Simulation summary

amorphous InGaZnO4, O atom (bonded to 1 Ga and 3 Zn; 2.39 Å from the defect) at interstitial H (charge +1; as a hydroxyl; nearest metals Zn at 2.3 Å, Zn at 2.3 Å, Zn at 2.5 Å, In at 2.6 Å and Ga at 2.9 Å)
functional: LAK on r²SCAN geometries
remark: such values missed their lab check; a learned potential made the glass
quadrupole coupling C_Q of ¹⁷O: -1.45 MHz